DFT results

PET-OMAD-S (machine-learned potential) run on ordered InP₀.₈₇₅As₀.₁₂₅ in Cm finished: lowest q = 0 optical phonon frequency ν_opt (minus sign if imaginary) = 38.66 cm⁻¹
PET-OMat-S (machine-learned potential) run on NiHfF₆ in Fm3̄m (remark: without LO-TO splitting) finished: highest optical phonon frequency at Γ = 671 cm⁻¹
DFT-PBEsol run on AuBiOSe in R3m finished: E_f = -0.26 eV atom⁻¹
DFT-PBEsol run on YZrPt₄ in F4̄3m finished: density = 15.05 g/cm3, mean distance to the closest neighbouring atom = 2.807 Å, lattice constant a = 7.511 Å, mean Y-site bond distance (CN = 16) = 3.149 Å
DFT (r2SCAN) run on ZrTiGe2Si2 in P2, +1% biaxial strain in the (001) plane, other dimensions held finished: calculated band gap E_g = 0.00 eV
DFT-PBEsol run on BiP₆ in C2/m, +1% axial strain in the [001] direction finished: lattice constant a = 10.72 Å, b lattice parameter = 3.472 Å, unit-cell edge length c = 8.561 Å, density = 5.061 g/cm3, mean distance to the closest neighbouring atom = 2.357 Å, distance from phosphorus to the closest atom in its first coordination shell = 2.236 Å
WC run on SnGaSbSe₄, ultrathin sheet (remark: doubtful) finished: electron affinity (EA) = 4.68 eV
DFT (r2SCAN) run on Ag₂CuPb in P6̄m2, at p = 4 GPa finished: lattice constant a = 3.120 Å, unit-cell edge length c = 17.53 Å, density = 10.93 g/cm3, mean distance to the closest neighbouring atom = 2.754 Å, mean Pb-site bond distance (CN = 12) = 3.041 Å